| compound | symmetry | functional | remark | formation energy referenced to the P63/mmc phases of Na<sub>2</sub>MgPb and Na<sub>2</sub>InPb [meV atom⁻¹] |
|---|---|---|---|---|
| Na<sub>8</sub>MgIn<sub>3</sub>Pb<sub>4</sub> | P-6m2 | DFT-PBE | doubtful: the cell and its end members may not have kept one structure | -3.977 |